DFT results

| Crystal | Symmetry | Case | Method | Remark | Result |
|---|---|---|---|---|---|
| Ni2Co5Fe7 | P4/mmm | Al(Co) (site 2 of 3), 10% Al doping | r²SCAN+rVV10 | - | electronic DOS in a window of about ±0.4 eV centered on the Fermi energy 0.687 states/eV per atom; spin polarization P close to the Fermi level -60.30 %; net spin magnetisation per cell 61.19 μ_B; largest local spin magnetic moment μ_spin 3.188 μ_B |
| Sn2Ru | I4/mcm | Pd(Ru), 1 in every 8 substituted | r²SCAN+SOC | - | electronic DOS in a window of about ±0.4 eV centered on the Fermi energy 0.537 states/eV per atom |
| Heusler InCu2Ti | Fm-3m | - | MS0 | - | electronic DOS in a window of about ±0.4 eV centered on the Fermi energy 0.432 states/eV per atom |
| Ta5Te4 | I4/m | - | LDA | - | electronic DOS in a window of about ±0.4 eV centered on the Fermi energy 0.591 states/eV per atom |
| SnRh2Y | P6_3/mmc | V(Sn) (q = 0), 32-atom simulation cell | r2SCAN | - | electronic DOS in a window of about ±0.4 eV centered on the Fermi energy 0.703 states/eV per atom |
| B33 PtHf | - | V(Hf) (q = 0), 24-atom simulation cell | mBEEF | - | electronic DOS in a window of about ±0.4 eV centered on the Fermi energy 0.542 states/eV per atom |
| Zr5N5O2 | C2/m | V(Zr) (q = 0) (next to 4 N and 2 O), 36-atom simulation cell | HISS | doubtful: the average over energy may be far from the value at the Fermi level itself, and can even change the other way | electronic DOS in a window of about ±0.4 eV centered on the Fermi energy 0.117 states/eV per atom |
| MoW2TaP4 | P3m1 | Sb(P) (next to 3 Mo and 3 W), 1 in every 16 substituted | r²SCAN+D3(BJ)-ATM | - | electronic DOS in a window of about ±0.4 eV centered on the Fermi energy 0.401 states/eV per atom |
| Pd4Ti3 | R-3 | - | HISS | - | electronic DOS in a window of about ±0.4 eV centered on the Fermi energy 0.511 states/eV per atom |
| PtRh9Ir2 | P4/mmm | H(i) (q = 0), 48-atom simulation cell | HSE06 | doubtful: the result may have an error that comes from the set-up or the analysis | electronic DOS in a window of about ±0.4 eV centered on the Fermi energy 0.912 states/eV per atom |
| ZnIrY | P31m | Gd(Y), 1 in every 9 substituted | PBEsol | - | electronic DOS in a window of about ±0.4 eV centered on the Fermi energy 0.478 states/eV per atom; spin polarization P close to the Fermi level -0.31 %; net spin magnetisation per cell 7.045 μ_B; largest local spin magnetic moment μ_spin 6.955 μ_B |
| Zn2Pt7Ca3 | C2/m | Ag(Zn), 1 in every 6 substituted | PBEsol | - | electronic DOS in a window of about ±0.4 eV centered on the Fermi energy 0.521 states/eV per atom |